Simulation summary

Compound, Symmetry, Case, Theory, Remark, Result
NbMo2Ru3, "P-6m2, No. 187", -, DFT-r2SCAN, -, D_calc 10.90 g/cm^3; nearest-neighbor distance averaged over all atoms 2.702 Å; cell length a 2.780 Å; c-axis length 13.38 Å; mean distance d_avg of the 12 nearest atoms from the Nb site 2.810 Å
Nb4W2Si3Ge, Immm, -, DFT-r2SCAN, -, D_calc 9.601 g/cm^3; nearest-neighbor distance averaged over all atoms 2.521 Å; cell length a 7.094 Å; b 9.343 Å; c-axis length 9.354 Å
In3B3As4Sb2, "P3m1, No. 156", -, DFT-r2SCAN, -, D_calc 5.642 g/cm^3; nearest-neighbor distance averaged over all atoms 2.350 Å; cell length a 3.944 Å; c-axis length 20.11 Å; mean distance d_avg of the 4 nearest atoms from the In site 2.603 Å
ScCr2Ge2, I4/mmm, -, DFT-PBEsol, -, D_calc 6.278 g/cm^3; nearest-neighbor distance averaged over all atoms 2.520 Å; cell length a 3.782 Å; c-axis length 10.88 Å; mean distance d_avg of the 16 nearest atoms from the Sc site 3.123 Å
Ca2Fe2Sn2C, "C2/m, No. 12", -, DFT-PBEsol, -, D_calc 5.541 g/cm^3; nearest-neighbor distance averaged over all atoms 2.229 Å; cell length a 11.13 Å; b 4.163 Å; c-axis length 7.304 Å; lattice parameter β (conventional cell) 128.6 °
Hg3Bi3Te5Se, "Cm, No. 8", -, DFT-r2SCAN, "doubtful: the cells may differ in a second way, such as a distortion that only some of them made, so their differences needn't come from the stated change", D_calc 8.470 g/cm^3
pyrochlore Y2Ru2O7, -, -3% (001) biaxial strain, DFT-r2SCAN, -, D_calc 6.444 g/cm^3; nearest-neighbor distance averaged over all atoms 2.036 Å; minimum first-shell distance around O 1.978 Å; longest O–neighbour distance in the first coordination sphere 2.177 Å; out-of-plane strain normal to (001) 2.683 %
Hf2CN, P4/mmm, -, DFT-r2SCAN, -, D_calc 13.31 g/cm^3; nearest-neighbor distance averaged over all atoms 2.280 Å